- aluminum solute at the Σ3[1$\bar{1}$0](111) symmetrical tilt grain boundary in body-centered cubic tungsten, area per solute atom of 0.70 nm²: r²SCAN (remark: not checked against measurements) free-surface segregation energy from a substitutional site in bulk W (negative if bound) (solute at its most stable site on either fracture surface) -1.43 eV